[DFT-PBEsol] tetragonal Ba₂Au₅SbAs₂ (space group #115) (remark: doubtful: the cell and its end members may not have kept one structure): mixing enthalpy with respect to P-4m2 Ba₂Au₅As₃ and P-4m2 Ba₂Au₅Sb₃ = 20.36 meV atom⁻¹
[HISS] rhombohedral ordered In₀.₂Ga₀.₂Al₀.₆Sb (space group #160), (11-20)-oriented surface, 8.8 Å thick film: calculated energy band gap = 1.47 eV
[HSE06+D3(BJ)] monoclinic ordered Mo₀.₅W₀.₅ReS₂Te₂ (space group #8): formation enthalpy = -0.45 eV per atom
[DFT-PBEsol] tetragonal LuFe₄Al₈ (space group #139), neutral vacancy on the Al sublattice (14-fold site), supercell size: 26 atoms: D(E) averaged from about 0.4 eV below to about 0.4 eV above E_F = 0.645 states/eV per atom, spin polarisation of the electronic states near the Fermi level = -26.41 %, largest local spin magnetic moment μ_spin = 1.479 Bohr magnetons
[HSE06+D3] Nb2W2O11 (space group R-3m), sheet, 1 layer: cleavage energy E_cl = 0.46 J m⁻²
[DFT (r2SCAN)] orthorhombic BaNiGe (space group #62), (100)-oriented surface, 5.9 Å thick film: D(E) averaged from about 0.2 eV below to about 0.2 eV above E_F = 0.668 states/eV per atom
[DFT-PBEsol] tetragonal TbCoC (space group #131): D(E) averaged from about 0.4 eV below to about 0.4 eV above E_F = 2.739 states/eV per atom, spin polarisation of the electronic states near the Fermi level = -84.23 %, largest local spin magnetic moment μ_spin = 5.958 Bohr magnetons
[SevenNet-0 (machine-learned potential)] monoclinic Ir₂O₂F₃ (space group #15), (001)-oriented surface, 13.6 Å thick film: surface energy γ = 0.89 J m⁻²
[vdW-DF2] tetragonal AgCd₂AlS₄ (space group #121), (100)-oriented surface, 14.3 Å thick film: electron affinity χ = 5.55 eV
[HSE03] trigonal LaScNi₂Sn₂ (space group #164), (10-10)-oriented surface, 3.8 Å thick film: D(E) averaged from about 0.2 eV below to about 0.2 eV above E_F = 1.229 states/eV per atom
[HSEsol] monoclinic BaO₆Br₂ (space group #15), (110)-oriented surface, 12.3 Å thick film: electron affinity χ = 1.94 eV
[HSEsol] orthorhombic HfNb₂B₄ (space group #71), (010)-oriented surface, 8.3 Å thick film (remark: doubtful: it includes the strain energy of another functional's geometry): surface energy γ = 4.51 J m⁻²